First-principles data

Crystal; Space group; System; Theory; Remark; Result
ordered GeS₀.₅Se₀.₅; Pmn2₁, orthorhombic; -; LAK; -; mh* (harmonic average over directions) 0.307 m0
ScPb₂NbO₆; Amm2, orthorhombic; -1.5% equibiaxial strain in (001), other strain components zero; WC; -; mh* (harmonic average over directions) 0.552 m0
Sn3SSe5; P3m1; -4.5% uniaxial strain along [0001], other dimensions held; PBE+D3(BJ); doubtful: the gap is so narrow that the bands may be inverted; mh* (harmonic average over directions) 0.479 m0
β-silicon nitride; -; (0001) plane strained biaxially by +2%; GFN1-xTB (tight binding); -; "mh* (harmonic average over directions) 1.831 m0; energy relative to the unstrained structure 11.39 meV per atom; mean in-plane normal stress in the tension-positive convention 7.870 GPa"